Formula, Space group, Functional, Result
Sc5Te6, C2/m, r2SCAN+rVV10, magnetization M 0.0 Bohr magnetons per atom
PrCdPSe, P3m1, r2SCAN+rVV10, volume 27 Å³/atom